Computed values

[DFT (PBEsol)] MgNbZn2 (Fm-3m, No. 225): elastic stiffness coefficient c44 = 66.04 GPa, direction-averaged Drude plasma frequency = 4.503 eV, orientation-averaged ρλ product = 10.05 10⁻¹⁶ Ω m², Voigt-Reuss-Hill Poisson ratio ν_VRH = 0.384
[PET-OMat-S (machine-learned potential)] MgSnN2 (R3m): elastic stiffness coefficient c44 = 48.30 GPa, Voigt-Reuss-Hill Poisson ratio ν_VRH = 0.274, v_L (polycrystal) = 6.236 km/s, transverse sound velocity v_t of the polycrystalline aggregate = 3.480 km/s, Θ_D (elastic) = 473.2 K
[DFT (r2SCAN)] VCr3 (Fm-3m, No. 225): elastic stiffness coefficient c44 = 75.75 GPa, Voigt-Reuss-Hill Poisson ratio ν_VRH = 0.320, v_L (polycrystal) = 7.433 km/s, transverse sound velocity v_t of the polycrystalline aggregate = 3.822 km/s, Θ_D (elastic) = 562.2 K
[PET-OMat-S (machine-learned potential)] Ti3RhAl3Sn2 (P-62m, No. 189): elastic stiffness coefficient c44 = 56.40 GPa, Voigt-Reuss-Hill Poisson ratio ν_VRH = 0.308, v_L (polycrystal) = 5.281 km/s, transverse sound velocity v_t of the polycrystalline aggregate = 2.780 km/s, Θ_D (elastic) = 353.5 K